Crystal	Space group	Case	Method	Remark	Result
orthorhombic Ba4 In6 O13	Iba2	negative charge carriers (e⁻)	r2SCAN+SOC	The undoped crystal's own electrons and holes change the coefficient by 10 μV/K or more up to 10¹⁸ per cm³ at 900 K, and the second set's often at heavier doping and lower temperature too. Those values hang on the gap, and on giving electrons and holes the same relaxation time. r2SCAN usually makes a gap too narrow. HSE06 gives these bands a gap of 1.65 eV	maximum power factor per unit relaxation time (PF/τ) at 300 K 2.1 ×10¹⁰ W/(m K² s); maximum power factor per unit relaxation time (PF/τ) at 600 K 5.8 ×10¹⁰ W/(m K² s); maximum power factor per unit relaxation time (PF/τ) at 900 K 10 ×10¹⁰ W/(m K² s)
monoclinic Ag1 O8 Sc1 Se2	C2/m	negative charge carriers (e⁻)	HSE06+SOC	-	(S²σ/τ)_max at T = 300 K subject to abs(S) ≥ 100 μV/K 3.1 ×10¹⁰ W/(m K² s); (S²σ/τ)_max at T = 600 K subject to abs(S) ≥ 100 μV/K 17 ×10¹⁰ W/(m K² s)